a neutral Na atom interacting with a neutral Ag atom in vacuum (zero of energy at infinitely separated atoms, lowest electronic state obtained) was studied in scalar-relativistic LDA (remark: not checked against measurements), where its interaction energy (0.5 Å apart) equals 1004.8 eV, its interaction energy (0.6 Å apart) equals 566.2 eV, its interaction energy (0.7 Å apart) equals 337.9 eV, its interaction energy (0.8 Å apart) equals 211.0 eV, its interaction energy (0.9 Å apart) equals 135.5 eV and its interaction energy (1 Å apart) equals 87.94 eV.